DFT results

Compound	Space group	Case	Method	Remark	E_f [eV]
Ba7BiSb2O2	I4/mmm	neutral H interstitial, 24-atom cell, from the pure elements	GAM	doubtful: it includes the strain energy of another functional's geometry	-0.23